Simulation summary

* B19 WIr, (001) biaxial strain, ε = -0.8%: r2SCAN meta-GGA maximum first-shell W–neighbour separation r_max 2.808 angstrom, out-of-plane strain normal to (001) 0.554 %